{"compound": "non-crystalline Hf0.5Zr0.5O2 layer over a non-crystalline SiO2 underlayer", "system": "interstitial H (charge +1; 1.7 Å into the amorphous SiO2 from the interface; nearest its centre are H at 0.0 Å, O at 1.0 Å and Si at 2.3 Å) in a stack", "method": "PBEsol on HSE06 geometries", "remark": "atoms' shifts narrowly missed their lab check; one small model of the interface", "Si 2p ΔBE due to the defect (initial state, single atom, r = 3.2 Å from the defect centre) [eV]": 0.29, "initial-state contribution to the defect-induced O 1s binding-energy shift ΔEB of an individual atom 3.4 Å from the defect center (algebraically lower of 2 distinct shifts at that distance) [eV]": 0.33, "defect-induced ΔEB(O 1s) (initial state, one atom 3.4 Å from the defect center, higher of 2 distinct values there) [eV]": 0.46, "O 1s ΔBE due to the defect (initial state, single atom, r = 3.6 Å from the defect centre) [eV]": 0.26}
{"compound": "nitrided SiO2 on Si-lattice-matched strained Si0.75Ge0.25(110)", "system": "Si dangling bond (backed by two Si and one Ge) (charge 0; spin moment 1 μB; 0.7 Å into the Si0.75Ge0.25 from the interface; nearest its centre are Si at 0.0 Å, Si at 2.3 Å and Si at 2.3 Å) in a stack", "method": "PBEsol on HSE06 geometries", "remark": "atoms' shifts narrowly missed their lab check; one small model of the interface", "Si 2p ΔBE due to the defect (initial state, single atom, r = 4.3 Å from the defect centre) [eV]": -0.01}